Computed values

With DD-PBE0 on HSE06 geometries, we obtain for an O–H defect pair (O_i–H_i) in monoclinic ZrO2 (charge 0, spin 1/2, about C1 symmetry, nucleus: Zr with 8 O at 2.10 to 2.40 Å, 2.21 Å from the atom with the most spin) (remark: this charge is never the stable one; the isotropic part lacks core polarization) a ⁹¹Zr anisotropic hyperfine coupling constant b (A∥ = a + 2b) of 0.52 MHz.

With HSE, we obtain for B on Dy's site in Dy2O3 in Ia-3 (on the 8a site with 6 O neighbours at a mean 2.28 Å) a zero-phonon energy for electron capture at a centre of charge +1 of 4.51 eV, a lattice reorganization energy λ (e⁻ capture, initial q = +1) of 1.23 eV, an average phonon energy for electron capture in charge state +1 of 44 meV, a lower bound on the Huang–Rhys factor S for electron capture in charge state +1 of 27.8, a classical barrier for nonradiative electron capture in the +1 charge state of 2.18 eV and an emission peak energy for radiative electron capture in charge state +1 of 3.28 eV.

With r²SCAN, we obtain for a H interstitial defect in V2AlC in #194 (most stable site, H next to 3 V and 3 Al and 1 C) a lowest of the three local vibrational mode energies of H (host atoms fixed) of 101 meV, a H vibrational energy ħω (middle of three modes, frozen host lattice) of 101 meV and an energy of the highest of the three local vibrational modes of H in a frozen host lattice of 144 meV.

Calculations on a Ga atom (neighbours O at 1.90, 1.95, 1.96, 2.00, 2.02 and 2.05 Å; nearest metal Ga at 2.78 Å; 4.7 Å from the defect) at an O vacancy holding one H (charge 0; as H on metal; the missing O was bonded to 3 Ga; nearest metals Ga at 1.6 Å, Ga at 1.8 Å, Ga at 2.3 Å, Ga at 3.4 Å and Ga at 3.5 Å) in amorphous oxide of Ga and Zn in the atomic ratio 5:1 with LAK on r2SCAN geometries (remark: not checked against measurements; a learned potential made the glass; the isotropic part lacks core polarization; this form is never the stable one in HSE06) yield an isotropic average Tr(A)/3 of the ⁶⁹Ga hyperfine tensor of 62.7 MHz, a ⁶⁹Ga principal hyperfine coupling (smallest in magnitude) of 59.8 MHz, a principal value of A(⁶⁹Ga) with the second-largest magnitude of 59.9 MHz and a ⁶⁹Ga HFC tensor principal value of greatest magnitude of 68.4 MHz.

Calculations on a Si atom (bonded to 4 O at 1.60 to 1.64 Å; 3.0 Å into the amorphous SiO2 from the Si0.5Ge0.5/SiO2 interface at the channel's upper face) in a stack of HfO2/SiO2 on strained Si0.5Ge0.5(001) lattice-matched in plane to Si with HSE06 ΔSCF (remark: atoms' shifts narrowly missed their lab check; one small model of the interface; the alloy is an ordered stand-in; the frozen core made Si's shifts 12% too large in test molecules; includes this model's interface dipole) yield a core-level shift (CLS) of Si 2p from its mean binding energy at interior sites of the Si0.5Ge0.5 of 3.94 eV.

Calculations on an N atom (bonded to H and 2 C, and to Si of the surface) of intact adsorbed HNMe2 on clean Si(100)-p(2×2) with buckled dimers (adsorbed at an areal density of 0.85/nm²) with r2SCAN+rVV10 yield a d(N–H) of 1.03 Å, a shortest N–C bond length of 1.48 Å, a length of the longest nitrogen–carbon bond of 1.49 Å, a d(N–Si_surf) of 1.94 Å and a z coordinate relative to the highest non-hydrogen atom of the slab without adsorbate of 1.4 Å.

With ωB97M-V//ωB97X-D3(BJ), we obtain for gaseous Zr(OtBu)3 (name: tris(tert-butoxo)zirconium) a ΔE_relax (cation, neutral geometry → cation geometry) of -0.30 eV and an anion relaxation energy (E_relaxed − E_neutral geometry) of -0.04 eV.

Calculations on a single Ag adatom on 4H-SiC(0001), with one H on each top Si atom (before reaction with the surface) with HSE06+D3(BJ)//r2SCAN+rVV10 (remark: the same calculation in r2SCAN+rVV10 missed its lab check) yield a single-atom adsorption strength relative to the gas-phase atom (higher = more strongly bound) of 0.39 eV.

With harmonic transition-state theory on RPBE//rev-vdW-DF2, we obtain for the elementary step cyclo[CCHCHCHCH]_ads → cyclo[CCCHCHCH]_ads + H_ads at the Si-terminated Mo3Si(110) surface a log10(k_1/s⁻¹), forward step, T = 200 °C of 4.1, a log10(k_1/s⁻¹), forward step, T = 300 °C of 5.7, a log10(k_1/s⁻¹), forward step, T = 400 °C of 6.9 and a log10 of the site-normalized backward rate constant in s⁻¹ at unit coverages, 300 °C of 8.4.

Calculations on one Bi atom on free-standing monolayer 1H-MoS2 with O in place of both S atoms of one column (at the transition state for passing through) with r2SCAN+rVV10 yield a deformation energy, E_def, of the 2D sheet of 8.61 eV.

With harmonic transition-state theory on rev-vdW-DF2, we obtain for the surface step [RuO(Me-amd)]_ads → [RuO]_ads + [Me-amd]_ads on the Ru(10-11) facet (Me-amd: N,N'-dimethylacetamidinate) (remark: this method missed its lab check on barriers) a log10(k_1/s⁻¹), forward step, T = 200 °C of 7.6, a log10(k_1/s⁻¹), forward step, T = 300 °C of 8.8, a log10(k_1/s⁻¹), forward step, T = 400 °C of 9.6 and a log10 of the site-normalized backward rate constant in s⁻¹ at unit coverages, 300 °C of 8.2.

Calculations on a Te atom occupying an O lattice site in alpha-quartz SiO2 (M_tot = 2 μ_B at q = +2, M_tot = 1 μ_B at q = +1, metastable state at q = +1) with HISS (remark: this method missed its lab check) yield a (+/2+) level relative to the valence band maximum of 3.02 eV and a (+/2+) level's depth below the conduction band minimum of 5.95 eV.

Calculations on one oxygen atom introduced into the amorphous Mo2C structure (in one cell, at the most stable site, with nearby atoms Mo 2.06, Mo 2.08, Mo 2.16, Mo 2.21, Mo 2.37 Å away, without zero-point energy) with r²SCAN (remark: not checked against measurements; a learned potential made the glass) yield an incorporation energy per atom at the most stable site (triplet O2 gas reference) of -2.55 eV.

With RPBE//rev-vdW-DF2, we obtain for the reaction Hacac* → acac* + H* on Co/Si-terminated CoSi(100) (Hacac: acetylacetone (enol), acac: acetylacetonate) (remark: not checked against measurements) an energy of reaction with all species adsorbed separately of -0.19 eV.

With ωB97M-V//ωB97X-D3(BJ), we obtain for the gas-phase dissociative electron attachment e⁻ + AlMe(SMe) → Al(SMe)⁻ + CH3 (remark: not checked against measurements) a thermochemical onset at 0 K of 1.39 eV.

Calculations on Si–O bond cleavage in SiH3–OSiH3 (HSQ cluster model) by OH⁻ in aqueous solution (3 additional explicit H₂O, etchant at 1 mol L⁻¹, associative reaction path) with DLPNO-CCSD(T)/CBS//B3LYP-D4 plus ωB97M-V/SMD solvation (remark: this method missed its lab check; rough, as its top isn't a saddle) yield a Gibbs free energy barrier at 25 °C (largest rise from the reactants or any preceding minimum) of 39.1 kJ/mol and a log10 of the Eyring rate constant per bond (s⁻¹) at 25 °C and 1 M etchant of 5.9.